{"compound": "wurtzite Al0.75Sc0.25N containing 8.33 at.% gallium relative to total cations", "system": "(0001) film, -1% biaxial strain, one Al32Sc12Ga4N48 SQS", "method": "HSE06 on r²SCAN+rVV10 geometries", "remark": "this method missed its lab check", "calculated electronic band gap (counting any defect levels) [eV]": 4.97}
{"compound": "Mg-doped polar orthorhombic HfO2 (Pca2₁) with Mg on 6.25% of cation sites and charge-compensating vacancies on 3.12% of O sites", "system": "zero stress, single Hf30Mg2O62 SQS cell, homogeneous polarization switching with polar and spacer layers interchanged", "method": "HSE06 on r²SCAN+rVV10 geometries", "remark": "another path to the same state is lower", "calculated electronic band gap (at the transition state) [eV]": 5.26}
{"compound": "wurtzite GaN with Zn on 2.08% of the cation sites and O on 2.08% of the anion sites", "system": "stress-free, one quasi-random Ga47ZnN47O cell", "method": "HSE06 hybrid DFT", "remark": "this method missed its lab check", "calculated electronic band gap (counting any defect levels) [eV]": 3.15}
{"compound": "wurtzite Al0.75Sc0.25N containing 4.17 at.% lanthanum relative to total cations", "system": "zero stress, one Al34Sc12La2N48 special quasirandom structure (SQS)", "method": "HSE06 on r²SCAN+rVV10 geometries", "remark": "this method missed its lab check", "calculated electronic band gap (counting any defect levels) [eV]": 4.25}
{"compound": "wurtzite AlN containing 16.7 at.% neodymium relative to total cations", "system": "zero stress, single Al40Nd8N48 SQS, homogeneous polarization switching via the nonpolar h-BN-like phase", "method": "HSE06 on r²SCAN+rVV10 geometries", "remark": "4f levels left out", "calculated electronic band gap (at the transition state) [eV]": 3.02}
{"compound": "sphalerite-type Al0.83Sc0.17N with Lu occupying 2.08% of the cation sublattice", "system": "zero stress, one Al39Sc8LuN48 special quasirandom structure (SQS)", "method": "r2SCAN meta-GGA", "remark": "the same calculation in HSE06 missed its lab check", "calculated electronic band gap (counting any defect levels) [eV]": 3.43}
{"compound": "bulk BaTiO3 in the tetragonal P4mm phase", "system": "at -0.6% biaxial strain in its (001) plane", "method": "LDA on r²SCAN+rVV10 geometries", "remark": "not checked against measurements", "calculated electronic band gap [eV]": 1.79}
{"compound": "Zr-substituted perovskite SrTiO3 (1 Zr on Ti sites per 4 formula units)", "system": "commensurately strained (110) thin film on SrRuO3, film space group P1", "method": "DD-PBE0 on r²SCAN+rVV10 geometries", "remark": "not checked against measurements; for one orientation of the dopants", "calculated electronic band gap [eV]": 3.92}